Calculated properties

1. tetragonal Sc-Pt-Cd compound ScPt6Cd (space group No. 123): PBEsol elastic constant C33 307.0 GPa, elastic constant C44 109.4 GPa, Poisson's ratio (Hill average) 0.327, longitudinal speed of sound in a polycrystal 4.400 km/s, transverse speed of sound in a polycrystal 2.232 km/s, elastic Debye temperature 298.3 K
2. Ca2SF2 (space group P-3m1): LDA elastic constant C33 148.5 GPa, elastic constant C44 55.25 GPa, Poisson's ratio (Hill average) 0.265, longitudinal speed of sound in a polycrystal 6.789 km/s, transverse speed of sound in a polycrystal 3.837 km/s, elastic Debye temperature 502.8 K
3. tetragonal yttrium aluminum oxide (Y6Al3O2) (space group No. 139), lattice parameters set to Y6In3O2 values: r²SCAN elastic constant C33 83.69 GPa, elastic constant C44 26.41 GPa, Poisson's ratio (Hill average) 0.261, longitudinal speed of sound in a polycrystal 4.996 km/s, transverse speed of sound in a polycrystal 2.840 km/s, elastic Debye temperature 323.1 K
4. tetragonal Ta-Co-Ag compound Ta2Co2Ag (space group No. 127): r²SCAN elastic constant C33 358.1 GPa, elastic constant C44 89.15 GPa, Poisson's ratio (Hill average) 0.320, longitudinal speed of sound in a polycrystal 4.904 km/s, transverse speed of sound in a polycrystal 2.521 km/s, elastic Debye temperature 344.1 K